{"formula": "MnCu3Al6", "sg": "P3m1", "xc": "DFT-PBEsol", "density of states within about 0.2 eV of the Fermi level [states/eV per atom]": 0.354, "spin polarisation near the Fermi level [%]": -41.47, "largest spin moment on one atom [μB]": 1.584}